Simulation summary

Formula	Space group	Theory	Density [g/cm3]	Decomposition energy ΔEd (compound minus competing phases) [meV/atom]	E_coh [eV per atom]
Sn₂Mg₂AsP₃	C2	r²SCAN+rVV10	3.71	2	3.44